Computed values

Q: What does r2SCAN+rVV10 give for GaN(10-10), with one NH2 on each top Ga and one H on each top N, after replacing 1.0 NH2 per nm² by Cl (0.99 nm² cell) (remark: from a provisional projection)?
A: The average Ga-N back-bond ICOHP before surface modification (bonds that stay intact, surface Ga that receives 1 added Cl) is -5.46 eV and the bond-averaged ICOHP for intact back bonds from surface Ga with 1 added Cl to neighboring N, after modification is -5.74 eV.

Q: What does r2SCAN+rVV10 give for β-Si3N4(0001) with 6.0 OH and 6.0 NH per nm², after adsorbing 2.7 HF per nm² (1.50 nm² cell) (remark: a rebuilt layer, which a real surface needn't reach; from a provisional projection; the starting surface has a lower form)?
A: The average Si-N back-bond ICOHP before surface modification (bonds that stay intact, surface Si that receives 1 added F) is -8.11 eV and the bond-averaged ICOHP for intact back bonds from surface Si with 1 added F to neighboring N, after modification is -8.45 eV.